Calculated properties

PET-OMat-S+D3(BJ) (machine-learned potential) run on rhombohedral La2S2Se [R-3m, #166] finished: Hill-averaged shear modulus GH = 32.38 GPa, Hill-averaged Young's modulus = 78.86 GPa, single-crystal elastic constant C11 = 87.21 GPa, single-crystal elastic constant C12 = 34.21 GPa, single-crystal elastic constant C13 = 23.41 GPa, single-crystal elastic constant C33 = 83.38 GPa